DFT results

[r2SCAN] strontium bismuth vanadium oxide (SrBi6V4O20) in P-1, No. 2, Bi/Sr site exchange, charge: 0: energy to exchange two nearby atoms = 0.32 eV
[r2SCAN] lutetium iridium oxide (Lu6IrO12) in R-3, No. 148, Ir/Lu site exchange, charge: 0: energy to exchange two nearby atoms = 2.24 eV
[r2SCAN+U] Co10Ge3O16 in R-3m, No. 166, Co/Ge site exchange, charge: 0: energy to exchange two nearby atoms = 1.30 eV
[r2SCAN] C54 titanium digermanide in Fddd, No. 70, Ge/Ti site exchange, charge: 0: energy to exchange two nearby atoms = 3.47 eV
[r2SCAN] zirconium tantalum nitride (ZrTaN) in P4/nmm, No. 129, Ta/Zr site exchange, charge: 0: energy to exchange two nearby atoms = 2.22 eV
[r2SCAN] magnesium ruthenium boride (Mg2Ru5B4) in Pbam, No. 55, Mg/Ru site exchange, charge: 0: energy to exchange two nearby atoms = 2.53 eV
[r2SCAN] Nb5Ga3 intermetallic in I4/mcm, No. 140, Ga/Nb site exchange, charge: 0: energy to exchange two nearby atoms = 2.46 eV
[r2SCAN] zirconium manganese silicide (ZrMnSi2) in Immm, No. 71, Mn/Si site exchange, charge: 0: energy to exchange two nearby atoms = 2.13 eV
[r2SCAN] NdRh2P2 in P4/nmm, Nd and Rh on each other's sites, charge: 0 (remark: ends as another defect, in which an exchanged atom lies far from the site that it was given): energy to exchange two nearby atoms = 4.76 eV
[r2SCAN] Mg2VO7P in Cm, No. 8, Mg/V site exchange, charge: 0: energy to exchange two nearby atoms = 4.78 eV
[r2SCAN] barium iridium oxide (Ba4Ir6O19) in I23, No. 197, Ba/Ir site exchange, charge: 0 (remark: ends as another defect, in which an exchanged atom lies far from the site that it was given): energy to exchange two nearby atoms = 5.56 eV
[r2SCAN+rVV10] BaZnBi2 in I4/mmm, Bi and Zn on each other's sites, charge: 0: energy to exchange two nearby atoms = 2.30 eV
[r2SCAN] strontium trisulfide in P-421m, No. 113, S/Sr site exchange, charge: 0 (remark: ends as another defect, in which an exchanged atom lies far from the site that it was given): energy to exchange two nearby atoms = 2.93 eV
[r2SCAN] yttrium tetraboride in P4/mbm, No. 127, B/Y site exchange, charge: 0 (remark: ends as another defect, in which an exchanged atom lies far from the site that it was given): energy to exchange two nearby atoms = 10.53 eV
[r2SCAN] barium molybdenum selenide (BaMo3Se3) in P63/m, No. 176, Ba/Mo site exchange, charge: 0 (remark: ends as another defect, in which an exchanged atom lies far from the site that it was given): energy to exchange two nearby atoms = 7.47 eV
[r2SCAN] barium indium nitride (Ba6In5N) in R-3c, No. 167, Ba/In site exchange, charge: 0: energy to exchange two nearby atoms = 2.02 eV